Simulation summary

compound, case, theory, remark, result
bare GaAs(110), "surface Ga atom (bonded to 3 As, and to As of the adsorbate; 0.5 Å below the adsorbate-free surface's top heavy atom) beside intact adsorbed AsH3, coverage 0.74 per nm²", r2SCAN+rVV10, -, shortest bond length Ga-As 2.43 Å; longest bond length Ga-As 2.45 Å; bond length Ga-As (to the adsorbate) 2.63 Å
"GaN(0001), with NH2 on three in four of the top Ga atoms and NH3 on the rest, after adsorbing 1.9 HF per nm²", 1.05 nm² cell, RPBE//r2SCAN+rVV10, the polar slab has an unscreened field, shift of the vacuum level from the unmodified surface (against the potential deep in the slab) -0.26 eV
monoclinic HfO2(010) between W(110) electrodes with 5.6 more O per nm², O atom (bonded to 1 W at 2.10 Å and 2 Hf at 2.13 to 2.17 Å; 2.5 Å from the defect's centre; 2.2 Å into the monoclinic HfO2(010) from the electrode's outer plane) at an O vacancy (3.9 Å into the monoclinic HfO2(010) from the electrode's outer plane) in a stack, PBEsol ΔSCF on r2SCAN geometries, atoms' shifts narrowly missed their lab check; one small model of the interface; includes a wider rearrangement of the stack; the shift's zero is unsure by a few tenths of an eV, core-level O 1s binding-energy shift (relative to the mean line 3 to 5.5 Å from the metal in the monoclinic HfO2(010) without the defect) -0.90 eV; initial-state part of the O 1s shift (relative to the mean line 3 to 5.5 Å from the metal in the monoclinic HfO2(010) without the defect) -0.29 eV; final-state (screening) part of the O 1s shift (relative to the mean line 3 to 5.5 Å from the metal in the monoclinic HfO2(010) without the defect) -0.61 eV
bare Ir(111), "band of the C-H stretch of CH3 bonded to N (the 2nd highest in wavenumber of 3 such; one mode per cell) at the reacting site before the step NMe2* + H* → HNMe2 (earlier: HNMe2 dissociates at a bond to H), 1.0 nm² cell", r2SCAN+rVV10, -, mean length of the stretching bonds 1.103 Å; Cartesian force constant between the bond's two atoms (along the bond) 26.2 eV/Å²
Zn diffusion in fcc Rh (bulk), -, GGA-PBEsol, the same calculation in r2SCAN missed its lab check, energy of the substitutional Zn above the most stable state of Zn there 0.00 eV; energy of the pair of substitutional Zn and a vacancy on Rh sites above the most stable state of Zn there 2.00 eV
reaction SiH3CH3* → CH3* + SiH3* on Si-terminated MnP-type RhSi(011) (axes b < a < c) precovered with 20.2 Rh per nm², 1.58 nm² of surface per periodic cell, optB88-vdW//rev-vdW-DF2, "the same calculation in rev-vdW-DF2 missed its lab check on clean surfaces' barriers; it may split as it lands; the path may rise further; only an estimate, as no saddle converged; further bonds break past the saddle", activation barrier from the adsorbed reactant 0.03 eV
"shorted capacitor with a tetragonal PbTiO₃ (001) ferroelectric layer (P4mm) on SrRuO₃(001) and under SrMoO₃(001), each electrode SrO-terminated at the film", "17 cation planes thick, ending in TiO2, cubic perovskite SrRuO3 and cubic perovskite SrMoO3 strained to fit the film, abrupt single-domain model, polarized away from the top interface, reached by spontaneous reversal from the opposite polarity, planes counted from the interface that the polarization points away from", r2SCAN+rVV10, not checked against measurements, density of states at the Fermi level in cation plane 13 0.092 per eV per cation; density of states at the Fermi level in cation plane 14 0.0027 per eV per cation; density of states at the Fermi level in cation plane 15 0.33 per eV per cation; density of states at the Fermi level in cation plane 16 0.0046 per eV per cation; density of states at the Fermi level in cation plane 17 0.29 per eV per cation
AlN(101̄0) slab with a single H adsorbed on every top-layer N and a single NH₂ on every top-layer Al, "band of the Hf-N stretch of NH bonded to Al and Hf (mixed with the Hf-N stretch of NH2 bonded to Hf; one mode per cell) at the reacting site before the step N-H* + N-Hf(NH2)3* → (N)2Hf(NH2)2* + NH3 (earlier: HfCl4 binds at N-H and loses Cl as HCl, then NH3 replaces the grafted group's Cl with NH2, releasing HCl (three times)), cell covering 0.9 square nanometres", rev-vdW-DF2, "not checked against measurements; less sure, as it couples to atoms that were held", "infrared intensity (per cell, field normal to the surface) 0.9 km/mol"